{"compound": "Rb₂NaScI₆", "space_group": "#225", "method": "r2SCAN+rVV10", "closest Sc–I contact distance [angstrom]": 2.86, "closest Na–I contact distance [angstrom]": 3.05, "closest Rb–I contact distance [angstrom]": 4.18}